With DFT (PBEsol), we obtain for the (010) face of orthorhombic Sr2AgZn (Amm2, #38) (9.1 Å film) a calculated E_gap of 0.0 eV. With r2SCAN meta-GGA, we obtain for a (110) thin film of MgSc3Pd2 (about 12 Å thick, with Li for the outermost Mg) a calculated E_gap of 0.0 eV. Calculations on the (010) face of orthorhombic MgZn4Se4Te (Imm2, #44) (4.1 Å film) with HSE06 hybrid DFT yield a calculated E_gap of 2.9 eV. With r2SCAN meta-GGA, we obtain for triclinic CuAgCdGeSTe3 (P1, #1) a calculated E_gap of 0.2 eV. Calculations on tetragonal Ti3Mo2Al (P4/mmm, #123) with DFT-LDA yield a calculated E_gap of 0.0 eV. Calculations on the (001) surface of Nb3Al2C (P4132) (7.1 Å film) with HISS yield a calculated E_gap of 0.0 eV. With DFT (PBEsol), we obtain for the (100) face of EuCoO3 perovskite (10.6 Å film) (remark: doubtful) a calculated E_gap of 0.0 eV. Calculations on the (010) face of orthorhombic HfTi2SiO8 (Cmm2, #35) (9.7 Å film) with HSE06 hybrid DFT yield a calculated E_gap of 2.8 eV. With HSE06+D3, we obtain for a sheet of MgS2C2O6F6 (R-3) (1 layer) a calculated E_gap of 8.8 eV. Calculations on the (100) face of tetragonal SrMgPd2Ga (I-4m2, #119) (4.2 Å film) with HISS+SOC yield a calculated E_gap of 0.0 eV. With HISS+SOC, we obtain for a sheet of CuI (P-3m1) (2 layers) a calculated E_gap of 3.3 eV. In experiments on bulk CuI (F-43m), the band gap is 2.95 eV (298 K). Calculations on the (110) surface of Sc2PdAg (P4/mmm) (11.7 Å film) with DFT (PBEsol) yield a calculated E_gap of 0.0 eV. Calculations on the (110) face of monoclinic CoCu2 (P2/m, #10) (8.5 Å film) with HSE06 hybrid DFT yield a calculated E_gap of 0.0 eV. Calculations on the (100) surface of LiInS2 (Pna21) (13.8 Å film) with HSE06 hybrid DFT yield a calculated E_gap of 2.8 eV. Measurements on bulk LiInS2 (orthorhombic, Pna21) find a band gap of 3.57 eV. Calculations on the (100) face of tetragonal CoPdP (P4/nmm, #129) (5.3 Å film) with DFT-LDA yield a calculated E_gap of 0.0 eV. Calculations on the (100) face of tetragonal LaAgO (P4/nmm, #129) (6.0 Å film) with HISS+SOC yield a calculated E_gap of 0.2 eV.